Simulation summary

hybrid DFT (HSE06) run on InGaS2 (P-6m2) finished: calculated energy gap = 1.9 eV